{"formula": "Ba4HfO6", "sg": "R-3c, No. 167", "case": "La incorporated on the Ba sublattice (6-fold site), 1 out of 16", "xc": "r2SCAN meta-GGA", "remark": "doubtful", "net spin moment of the cell [μB]": 0.001, "largest spin moment on one atom [μB]": 0.000}
{"formula": "W2Ti2Mo4Se15S", "sg": "P1", "xc": "r2SCAN+D3(BJ)", "density of states within about 0.4 eV of the Fermi level [states/eV per atom]": 0.325}
{"formula": "MgCuAs", "sg": "Pnma", "case": "neutral Mg vacancy (9-fold site), 48-atom cell", "xc": "HSE06 hybrid DFT", "calculated widest gap near the Fermi level [eV]": 0.286, "calculated gap between filled and empty levels [eV]": 0.000}
{"formula": "BaZn2Sb2", "sg": "P4/nmm", "case": "(100) surface, 7.6 Å film", "xc": "DFT-LDA", "calculated band gap [eV]": 0.0}
{"formula": "Ba2BiTaO6", "sg": "R-3", "case": "Ga substituting for Ta, 1 in 4", "xc": "HSE06 hybrid DFT", "remark": "doubtful: it includes the strain energy of another functional's geometry", "substitution energy [eV]": 6.9}
{"formula": "TlAu3O6", "sg": "C2/m, No. 12", "xc": "WC", "calculated widest gap near the Fermi level [eV]": 0.919, "calculated gap between filled and empty levels [eV]": 0.919}
{"formula": "Sb3Te2", "sg": "R-3m, No. 166", "xc": "r2SCAN meta-GGA", "lattice constant a [Å]": 4.236, "lattice constant c [Å]": 31.09}
{"formula": "ZrNbSb", "sg": "Pnma, No. 62", "case": "(100)-oriented surface, slab thickness = 11.0 Å", "xc": "optB88-vdW", "remark": "doubtful: it includes the strain energy of another functional's geometry", "surface energy [J/m²]": 2.1}